First-principles data

formula	case	theory	remark	H$_{rel}$ (298 K, separated reactants as zero) [kJ/mol]
an intermediate of the gas-phase ligand exchange ScBr3 + AlH3 → ScHBr2 + AlH2Br	singlet, with both the old and the new bonds	PW6B95-D3(BJ)//ωB97X-D3(BJ)	not checked against measurements	-147.1
pre-reaction complex of the gas-phase reaction HfI$_{4}$ + Si(NH$_{2}$)$_{3}$ → HfI$_{3}$ + SiI(NH$_{2}$)$_{3}$	doublet; second reactant: a molecular model of a K centre, which is a threefold Si with an unpaired electron; surface modeled: silicon nitride	PW6B95-D3(BJ)//ωB97X-D3(BJ)	not checked against measurements; strong spin-orbit coupling is left out	-154.9